DFT-HSE06 run on wurtzite ZnO with 50% Mg on the cation sublattice, the Mg atoms occupying only every other basal plane, stress-free, Zn24Mg24O48 cell (remark: not checked against measurements) finished: lattice constant a = 3.265 Å, lattice constant c = 5.141 Å
DFT-PBEsol run on wurtzite AlN doped with 8.33% La on the cation sites, (0001) film at +3% biaxial strain, one quasi-random Al44La4N48 cell, lowest unconstrained path found for polarization reversal in 48 formula units (remark: not checked against measurements) finished: switching barrier = 55.5 meV per formula unit
HISS run on missing O atom with S added, near the boundary of amorphous HfO2 on amorphous In2O3, 2.0 Å into the amorphous HfO2 from interface 1 (remark: one site in one model; one charge is only metastable; the same calculation in HSE06 missed its lab check) finished: transition level above valence band of amorphous In2O3 (+4/+3) = 3.42 eV
dielectric-dependent range-separated hybrid r2SCAN run on Mo-site Pt in free-standing 2H-MoTe2 single layer (remark: the defect holds the carrier little better than the perfect sheet does; a charge is only barely stable; such values missed their lab check) finished: transition level above valence band (-1/-2) = 1.77 eV, transition level below conduction band (-1/-2) = 0.13 eV, transition level relative to the vacuum level (-1/-2) = -3.63 eV
r2SCAN + Boltzmann transport with a constant mean free path run on Mg3Au [P-3c1, no. 165], r2SCAN structure (remark: this method missed its lab check; the bands' parts of the mean Hall coefficient nearly cancel, so unequal scattering could change even its sign) finished: apparent carrier density from the size of the mean Hall coefficient at 295 K = 16.2 ×10²² cm⁻³, Hall mobility at 295 K per nm of mean free path = 0.236 cm²/(V s)
rev-vdW-DF2 run on OH* on CH3C-precovered Rh(111), 6.0 CH3C nm⁻², 1.01 nm² cell finished: shortest bond from adsorbate O to surface Rh = 2.12 Å, O-H bond length within the adsorbate = 0.98 Å
ωB97M-V//ωB97X-D3(BJ) run on breakup of the loosely bound anionic complex CHCl3⁻ into free H⁻ and neutral CCl3 in vacuum (remark: not checked against measurements) finished: dissociation energy at 0 K = 4.16 eV
rev-vdW-DF2 run on SiH3/TaSi2(10-12) adlayer system with Si termination, 1.53 nm² cell (remark: not checked against measurements; the surface itself rearranges; at best metastable in rev-vdW-DF2) finished: mean formation energy per adsorbate (9.2 per nm², against SiH4(g) and H2(g)) = -0.19 eV
ωB97M-V//ωB97X-D3(BJ) run on gaseous FeCl2(CO)3, name: tricarbonyldichloroiron (remark: a ground state's spin is unsure) finished: ground-state spin multiplicity = 5
scalar-relativistic MP2 run on an isolated pair of neutral Li and Zn atoms, lowest electronic state found, relative to the separate atoms (remark: not checked against measurements) finished: interaction energy (2.2 Å apart) = 0.437 eV, interaction energy (2.4 Å apart) = 0.187 eV, interaction energy (2.6 Å apart) = 0.066 eV
RPBE-D3//r2SCAN+rVV10 run on NH3 on GaN(0001) carrying F at a 3:4 ratio to the top Ga atoms, coverage 0.95 per nm², intact (remark: not checked against measurements; the slab has an unscreened polarization field; a bond of the surface opens) finished: adsorption energy (negative if bound) = -2.39 eV
r2SCAN (VASP) run on Ge [Fd-3m, no. 227], substitutional Sb on the Ge site at the (111) intrinsic stacking fault, charge 0, with its carrier, as in a heavily doped crystal, relative to its site in the bulk (remark: not checked against measurements) finished: site energy (0.4 Å from the fault's middle, in hexagonal stacking) = -0.073 eV, site energy (2.9 Å from the fault's middle, in hexagonal stacking) = -0.050 eV, site energy (3.7 Å from the fault's middle, in cubic stacking) = -0.033 eV, site energy (10.3 Å from the fault's middle, in cubic stacking) = -0.003 eV
RPBE//r2SCAN+rVV10 run on monoclinic HfO2(001) after amination, with 3.8 bridging NH2 and 3.8 bridging OH per nm², etch step *Hf + *OH + HBr(g) → *Hf-Br + H2O(g) (HBr turning OH into H2O), 1.06 nm² cell (remark: not checked against measurements; a lower path may exist; other bonds change too; the surface is metastable, as it has a lower form) finished: reverse barrier (from the adsorbed products) = 1.01 eV, overall barrier (largest rise from any state to a later one, desorption included) = 1.14 eV
RPBE//rev-vdW-DF2 run on dissociation of adsorbed IrH(CO) into adsorbed Ir(CO) and H on Ir(111) (remark: this method puts whole depositions too far uphill) finished: reaction energy (each species adsorbed separately) = 0.13 eV
ωB97X-D3(BJ) run on gaseous B(AsH3), name: (arsine)boron finished: zero-point energy = 0.641 eV, lowest harmonic wavenumber = 159 cm-1, highest harmonic wavenumber = 2324 cm-1
rev-vdW-DF2 run on Sn substituting for one Al atom at a depth of 4.0 Å in Al-terminated Al3Ti(110) (remark: this method missed its lab check on pure metals) finished: substitution energy (Sn taken from solid α-Sn, Al returned to solid Al) = 0.54 eV